Simulation summary

When interstitial hydrogen in tungstenite (WS$_{2}$) in P6$_{3}$/mmc, No. 194 (in the growth that favours it most) is calculated with r2SCAN+rVV10 with HSE06 band edges, the formation energy in the +1 charge state with the Fermi level at the valence band maximum is 1.57 eV, the formation energy in the 0 charge state with the Fermi level at the valence band maximum is 2.55 eV and the formation energy in the -1 charge state with the Fermi level at the valence band maximum is 3.72 eV. We ran r²SCAN on a half-Heusler ThPtSn(110) slab (ThPtSn-terminated, with ThPtSn beneath, from the bulk band edges) and found that its ionization potential (IP) is 3.94 eV. When a LiTaO$_{3}$(001) slab in Pnma, No. 62 (terminated by O (out of 3 O), with a half-occupied layer of Li, Ta, 3 O, 2 O (out of 3 O) and Ta beneath, from the bulk band edges) is calculated with HSE, the electron affinity (EA) is 5.41 eV. When fluorine incorporated on the oxygen sublattice in C$_{6}$H$_{7}$BrO$_{3}$ in P2$_{1}$2$_{1}$2$_{1}$, No. 19 (site 4a at 0.18 0.53 0.74) is calculated with r2SCAN+rVV10 with HSE06 band edges (remark: Its formation energy is below zero at every Fermi level, so either the crystal takes up this defect in bulk, or a competing phase that would limit it isn't listed), the E$_{ZPL}$ (electron capture, initial charge +1) is 2.92 eV, the relaxation energy E$_{rel}$ (electron capture, initial charge +1) is 1.15 eV, the avg. phonon energy (e⁻ capture at q = +1) is 99 meV, the classical barrier for nonradiative electron capture in the +1 charge state is 0.68 eV, the PL peak position for radiative electron capture by the +1 charge state is 1.77 eV and the luminescence band width at room temperature for capture of an electron by the defect with charge +1 is 0.81 eV.